Calculated properties

- the reaction BC* → B* + C* on Mo(110): harmonic transition-state theory on r2SCAN+rVV10//rev-vdW-DF2 (remark: the same calculation in rev-vdW-DF2 missed its lab check on barriers) log₁₀ of the forward rate constant kf (s⁻¹) at 200 °C 0.4, log₁₀ of the forward rate constant kf (s⁻¹) at 300 °C 2.7, log₁₀ of the forward rate constant kf (s⁻¹) at 400 °C 4.3, common logarithm of the rate constant of the back reaction in s⁻¹ per site, at 300 °C and unit coverages 5.4
- reaction Ru(C6H6)(chd)* + O* → Ru(chd)* + cyclo[CH(O)CHCHCHCHCH]* on Ru(10-15), chd: 1,3-cyclohexadiene: harmonic transition-state theory on rev-vdW-DF2 (remark: this method missed its lab check on barriers; an earlier saddle may be higher) 200 °C forward rate constant per site at unit coverages, log10(k/s⁻¹) -11.4, 300 °C forward rate constant per site at unit coverages, log10(k/s⁻¹) -7.1, 400 °C forward rate constant per site at unit coverages, log10(k/s⁻¹) -4.1, common logarithm of the rate constant of the back reaction in s⁻¹ per site, at 300 °C and unit coverages -11.2
- the reaction Rh(acac)(CO)2* → Rh(CO)2* + acac* on Rh(111) precovered with 1.3 acac per nm², 1.57 nm² cell, acac: acetylacetonate: harmonic transition-state theory on optB88-vdW//rev-vdW-DF2 (remark: the same calculation in rev-vdW-DF2 missed its lab check on clean surfaces' barriers; may be too fast, as any rise to the separated fragments isn't counted) log₁₀ of the forward rate constant kf (s⁻¹) at 200 °C 2.1, log₁₀ of the forward rate constant kf (s⁻¹) at 300 °C 4.2, log₁₀ of the forward rate constant kf (s⁻¹) at 400 °C 5.7, decadic logarithm of the reactive sticking coefficient at 300 °C in the absence of blocking by the layer 0.0